Computed values

crystal & symmetry & case & theory & exfoliation energy in HSE06 without a dispersion term [meV/Å²] \\
\hline
chromium diselenide (CrSe2) & No. 164 & scheme: MBD-FI, parts: layers & HSE06 without dispersion (on r2SCAN+rVV10's structures) & 5.2 \\
Nb2Te & No. 129 & scheme: MBD-FI, parts: layers & HSE06 without dispersion (on r2SCAN+D4's structures) & 1.5 \\
CuSbTe & No. 12 & scheme: MBD-FI, parts: layers & HSE06 without dispersion (on r2SCAN+rVV10's structures) & 1.6 \\
Nb3Te4S2 & No. 12 & scheme: MBD-FI, parts: layers & HSE06 without dispersion (on r2SCAN+rVV10's structures) & 2.5 \\
CrO(PO4) & No. 85 & scheme: MBD-FI, parts: layers & HSE06 without dispersion (on r2SCAN+rVV10's structures) & -10.2 \\
SnH3CPO3 & No. 14 & scheme: MBD-FI, parts: layers & HSE06 without dispersion (on r2SCAN+rVV10's structures) & -0.8 \\
Mg2Ga2SeS4 & No. 164 & scheme: MBD-FI, parts: layers & HSE06 without dispersion (on r2SCAN+rVV10's structures) & -1.8 \\
GaGeSe & R-3m & scheme: MBD-FI, parts: layers & HSE06 without dispersion (on r2SCAN+D4's structures) & -1.0 \\
Nb3Te2 & I4/mmm & scheme: MBD-FI, parts: layers & HSE06 without dispersion (on r2SCAN+D4's structures) & 3.8 \\
aluminum arsenite (AlAsO3) & No. 148 & scheme: MBD-FI, parts: layers & HSE06 without dispersion (on r2SCAN+D4's structures) & -3.0 \\
GeSeS & No. 14 & scheme: MBD-FI, parts: layers & HSE06 without dispersion (on r2SCAN+rVV10's structures) & -1.4 \\
Nb3WSe8 & No. 8 & scheme: MBD-FI, parts: layers & HSE06 without dispersion (on r2SCAN+rVV10's structures) & -1.4 \\
hafnium tritelluride (HfTe3) & No. 11 & scheme: MBD-FI, parts: layers & the tool for HSE06 with many-body dispersion & 2.7 \\
HfMo2O8 & P-31c & scheme: MBD-FI, parts: layers & HSE06 without dispersion (on r2SCAN+D4's structures) & 4.5 \\
1T-titanium ditelluride & No. 164 & scheme: MBD-FI, parts: layers & the tool for HSE06 with many-body dispersion & 0.0 \\
SrSn2O3 & No. 54 & scheme: MBD-FI, parts: layers & HSE06 without dispersion (on r2SCAN+rVV10's structures) & -0.2 \\
VSe5 & No. 63 & scheme: MBD-FI, parts: layers & HSE06 without dispersion (on r2SCAN+rVV10's structures) & -1.7 \\
AlAsSe3 & No. 36 & scheme: MBD-FI, parts: layers & HSE06 without dispersion (on r2SCAN+rVV10's structures) & -1.1 \\
TaSe2 & P-6m2 & scheme: MBD-FI, parts: layers & the tool for HSE06 with many-body dispersion & -2.9 \\
PbSnO2 & No. 59 & scheme: MBD-FI, parts: layers & HSE06 without dispersion (on r2SCAN+rVV10's structures) & 2.9 \\
MgRh2Te4 & No. 12 & scheme: MBD-FI, parts: layers & HSE06 without dispersion (on r2SCAN's structures) & 4.9 \\
β-gallium(II) sulfide & No. 194 & scheme: MBD-FI, parts: layers & HSE06 without dispersion (on r2SCAN+rVV10's structures) & -2.3 \\
Mg7Sb10O18Br8 & No. 2 & scheme: MBD-FI, parts: layers & HSE06 without dispersion (on r2SCAN+U+rVV10's structures) & 1.3 \\
zirconium tungstate (ZrW2O8) & No. 164 & scheme: MBD-FI, parts: layers & the tool for HSE06 with many-body dispersion & 7.8 \\
cadmium hydroxychloride (Cd(OH)Cl) & No. 186 & scheme: MBD-FI, parts: layers & HSE06 without dispersion (on r2SCAN+rVV10's structures) & 25.6 \\